Calculated properties

At the r²SCAN level, MgEuSr2Si2O8 (space group No. 13) (remark: the magnetic order is undecided) shows a maximum on-site magnetic moment of 6.71 μB, a μ0M of 0.46 T and an energetic preference for ferromagnetism over the lowest-lying alternative ordering of 0.0 meV per magnetic atom.
According to r²SCAN+U, NaFePdO4 (space group P2/m) has a maximum on-site magnetic moment of 4.03 μB, a μ0M of 0.00 T and an energetic preference for ferromagnetism over the lowest-lying alternative ordering of -5 meV per magnetic atom.
According to r²SCAN, Ni3Co4Fe (space group No. 166) has a maximum on-site magnetic moment of 3.04 μB, a μ0M of 1.66 T, an absolute value of the spin polarization at EF of 72 % and an energetic preference for ferromagnetism over the lowest-lying alternative ordering of 112 meV per magnetic atom.
According to r²SCAN, TaTiBa2O6 (space group No. 225) (remark: the magnetic order is undecided) has a maximum on-site magnetic moment of 0.28 μB, a μ0M of 0.00 T, an absolute value of the spin polarization at EF of 0.00 % and an energetic preference for ferromagnetism over the lowest-lying alternative ordering of -6 meV per magnetic atom.
According to r²SCAN, Sc3LiO3 (space group No. 221) has a maximum on-site magnetic moment of 0.25 μB, a μ0M of 0.22 T, an absolute value of the spin polarization at EF of 40 % and an energetic preference for ferromagnetism over the lowest-lying alternative ordering of 6 meV per magnetic atom.
According to r²SCAN+U, Nb3V2O6 (space group P63/mcm) has a maximum on-site magnetic moment of 2.20 μB, a μ0M of 0.00 T, an absolute value of the spin polarization at EF of 0.00 % and an energetic preference for ferromagnetism over the lowest-lying alternative ordering of -170 meV per magnetic atom.
According to r²SCAN, FeNi2O3 (space group No. 71) has a maximum on-site magnetic moment of 3.32 μB, a μ0M of 0.00 T and an energetic preference for ferromagnetism over the lowest-lying alternative ordering of -125 meV per magnetic atom.
According to r²SCAN+U, CuGeO3 (copper metagermanate) (space group No. 14) has a maximum on-site magnetic moment of 0.71 μB, a μ0M of 0.00 T and an energetic preference for ferromagnetism over the lowest-lying alternative ordering of -1 meV per magnetic atom.
At the r²SCANh level, V2FeO6 (space group No. 15) shows a maximum on-site magnetic moment of 3.50 μB, a μ0M of 0.00 T and an energetic preference for ferromagnetism over the lowest-lying alternative ordering of -4 meV per magnetic atom.
At the r²SCAN+U level, PtVO4 (space group P21/m) (remark: the magnetic order is undecided) shows a maximum on-site magnetic moment of 0.79 μB, a μ0M of 0.00 T and an energetic preference for ferromagnetism over the lowest-lying alternative ordering of -0.5 meV per magnetic atom.
According to SCAN, rutile vanadium(IV) oxide has a maximum on-site magnetic moment of 0.78 μB, a μ0M of 0.00 T and an energetic preference for ferromagnetism over the lowest-lying alternative ordering of -3 meV per magnetic atom.
At the r²SCAN level, Sr2Ru2O7 (space group Cmc21) shows a maximum on-site magnetic moment of 1.30 μB, a μ0M of 0.00 T and an energetic preference for ferromagnetism over the lowest-lying alternative ordering of -129 meV per magnetic atom.
At the r²SCAN+U level, WO2 (tungsten(IV) oxide) (space group No. 14) shows a maximum on-site magnetic moment of 0.62 μB and a μ0M of 0.00 T.
According to r²SCAN+U, CuPd3O4 (space group Pnnm) has a maximum on-site magnetic moment of 0.63 μB, a μ0M of 0.00 T and an energetic preference for ferromagnetism over the lowest-lying alternative ordering of -8.8 meV per magnetic atom.
According to r²SCAN, Mo2V2LaBa3O12 (space group No. 224) has a maximum on-site magnetic moment of 1.46 μB, a μ0M of 0.00 T and an absolute value of the spin polarization at EF of 0.00 %.
At the r²SCAN+U level, VNb2O4 (space group No. 58) shows a maximum on-site magnetic moment of 2.21 μB, a μ0M of 0.00 T and an energetic preference for ferromagnetism over the lowest-lying alternative ordering of -130 meV per magnetic atom.
At the r²SCAN level, ErZr3Hg4 (space group Im-3m) (remark: 4f moments left out) shows a maximum on-site magnetic moment of 0.54 μB, a μ0M of 0.00 T, an absolute value of the spin polarization at EF of 0.00 % and an energetic preference for ferromagnetism over the lowest-lying alternative ordering of -21.9 meV per magnetic atom.
At the r²SCAN level, Cr2Co4O9 (space group No. 150) shows a maximum on-site magnetic moment of 2.31 μB, a μ0M of 0.00 T and an energetic preference for ferromagnetism over the lowest-lying alternative ordering of -90 meV per magnetic atom.
According to r²SCAN, AlPtMn (space group No. 194) has a maximum on-site magnetic moment of 3.96 μB, a μ0M of 1.05 T, an absolute value of the spin polarization at EF of 1 % and an energetic preference for ferromagnetism over the lowest-lying alternative ordering of 5 meV per magnetic atom.
According to r²SCAN+U, SrThV2O6 (space group P21/m) has a maximum on-site magnetic moment of 1.48 μB, a μ0M of 0.00 T and an energetic preference for ferromagnetism over the lowest-lying alternative ordering of -17 meV per magnetic atom.
According to r²SCAN, TmHo (space group No. 187) (remark: 4f moments left out) has a maximum on-site magnetic moment of 0.34 μB, a μ0M of 0.22 T, an absolute value of the spin polarization at EF of 1 % and an energetic preference for ferromagnetism over the lowest-lying alternative ordering of 6 meV per magnetic atom.
According to r²SCAN, Bi2Mn3Sb (space group No. 194) has a maximum on-site magnetic moment of 4.08 μB, a μ0M of 0.97 T, an absolute value of the spin polarization at EF of 14 % and an energetic preference for ferromagnetism over the lowest-lying alternative ordering of 24 meV per magnetic atom.
At the PBE0 level, MoBO3 (space group No. 167) shows a maximum on-site magnetic moment of 1.77 μB, a μ0M of 0.00 T and an energetic preference for ferromagnetism over the lowest-lying alternative ordering of -26 meV per magnetic atom.
According to r²SCAN, Fe3LiTe4 (space group No. 215) has a maximum on-site magnetic moment of 3.52 μB, a μ0M of 0.15 T and an energetic preference for ferromagnetism over the lowest-lying alternative ordering of -224 meV per magnetic atom.
At the r²SCAN+U level, VTiSiO6 (space group No. 102) shows a maximum on-site magnetic moment of 0.81 μB, a μ0M of 0.00 T and an energetic preference for ferromagnetism over the lowest-lying alternative ordering of -2.2 meV per magnetic atom.
According to r²SCAN, Mn3Li3Sb2 (space group No. 8) has a maximum on-site magnetic moment of 3.85 μB, a μ0M of 0.00 T, an absolute value of the spin polarization at EF of 0.00 % and an energetic preference for ferromagnetism over the lowest-lying alternative ordering of -82 meV per magnetic atom.
According to r²SCAN, Na4Fe3NiAs4 (space group P-42m) has a maximum on-site magnetic moment of 3.05 μB, a μ0M of 0.00 T and an energetic preference for ferromagnetism over the lowest-lying alternative ordering of -206 meV per magnetic atom.
According to r²SCAN+rVV10, Zr3Te4 (space group R3m) has a maximum on-site magnetic moment of 0.36 μB, a μ0M of 0.00 T, an absolute value of the spin polarization at EF of 0.00 % and an energetic preference for ferromagnetism over the lowest-lying alternative ordering of -4 meV per magnetic atom.
According to r²SCAN, LaSr2 (space group No. 129) has a maximum on-site magnetic moment of 0.06 μB, a μ0M of 0.00 T, an absolute value of the spin polarization at EF of 0.00 % and an energetic preference for ferromagnetism over the lowest-lying alternative ordering of -38 meV per magnetic atom.
At the r²SCAN+U level, CuAg2O4 (space group No. 7) shows a maximum on-site magnetic moment of 0.62 μB, a μ0M of 0.00 T and an energetic preference for ferromagnetism over the lowest-lying alternative ordering of -14 meV per magnetic atom.
At the r²SCAN+rVV10 level, CrO2 (chromium(IV) oxide) (space group No. 87) shows a maximum on-site magnetic moment of 1.79 μB, a μ0M of 0.68 T, an absolute value of the spin polarization at EF of 100 % and an energetic preference for ferromagnetism over the lowest-lying alternative ordering of 50 meV per magnetic atom. When CrO2 (P42/mnm) is measured, the saturation magnetisation is 0.628 T (approximate, magnetic recording material).
At the r²SCAN level, V4BeSe8 (space group No. 216) shows a maximum on-site magnetic moment of 1.50 μB, a μ0M of 0.27 T and an energetic preference for ferromagnetism over the lowest-lying alternative ordering of 10 meV per magnetic atom.